Calculated properties

## trigonal BaNiC (P-3m1)
r²SCAN results
maximum local magnetic moment: 0.68 μB
volume magnetization μ0M: 0.00 T
absolute value of the spin polarization at EF: 0.00 %
E(lowest non-FM order) − E(FM): -5 meV per magnetic atom

## orthorhombic Li2Fe3N3 (Cmcm)
r²SCAN results
maximum local magnetic moment: 3.12 μB
volume magnetization μ0M: 0.00 T
E(lowest non-FM order) − E(FM): -341 meV per magnetic atom

## tetragonal LiY2CoC2 (P42/mnm)
r²SCAN results
maximum local magnetic moment: 1.50 μB
volume magnetization μ0M: 0.24 T
absolute value of the spin polarization at EF: 33 %
E(lowest non-FM order) − E(FM): 6 meV per magnetic atom

## tetragonal Co3Ni3Cu (P4/nmm)
r²SCAN results
remark: the magnetic order is undecided
maximum local magnetic moment: 2.01 μB
volume magnetization μ0M: 0.00 T
absolute value of the spin polarization at EF: 0.00 %
E(lowest non-FM order) − E(FM): 0.0 meV per magnetic atom

## monoclinic SrCaMnGeO6 (Pc)
r²SCAN results
remark: the magnetic order is undecided
maximum local magnetic moment: 2.48 μB
volume magnetization μ0M: 0.33 T
E(lowest non-FM order) − E(FM): -4 meV per magnetic atom

## triclinic Ti2SiS5 (P-1)
r²SCAN+rVV10 results
maximum local magnetic moment: 0.63 μB
volume magnetization μ0M: 0.00 T
absolute value of the spin polarization at EF: 0.00 %
E(lowest non-FM order) − E(FM): -24 meV per magnetic atom

## rhombohedral Er2Mn2Fe15 (R-3m)
r²SCAN results
remark: 4f moments left out
maximum local magnetic moment: 3.56 μB
volume magnetization μ0M: 1.98 T
absolute value of the spin polarization at EF: 64 %
E(lowest non-FM order) − E(FM): 46 meV per magnetic atom

## monoclinic ZrV2O5 (Cc)
r²SCAN+U results
remark: the magnetic order is undecided
maximum local magnetic moment: 1.55 μB
volume magnetization μ0M: 0.21 T
E(lowest non-FM order) − E(FM): -6 meV per magnetic atom

## monoclinic MnAl3Ge (P21)
r²SCAN results
maximum local magnetic moment: 1.78 μB
volume magnetization μ0M: 0.00 T
absolute value of the spin polarization at EF: 0.00 %
E(lowest non-FM order) − E(FM): -73 meV per magnetic atom

## monoclinic CrV2O7 (C2/c)
r²SCAN results
remark: the magnetic order is undecided
maximum local magnetic moment: 1.83 μB
volume magnetization μ0M: 0.24 T
absolute value of the spin polarization at EF: 100 %
E(lowest non-FM order) − E(FM): 1 meV per magnetic atom

## MnGaAlTe4 (Pmn21)
r²SCAN+rVV10 results
maximum local magnetic moment: 4.31 μB
volume magnetization μ0M: 0.00 T
E(lowest non-FM order) − E(FM): -77 meV per magnetic atom

## Zn2PdIrS5 (Cmcm)
r²SCAN+rVV10 results
maximum local magnetic moment: 0.28 μB
volume magnetization μ0M: 0.00 T
absolute value of the spin polarization at EF: 0.00 %
E(lowest non-FM order) − E(FM): -4 meV per magnetic atom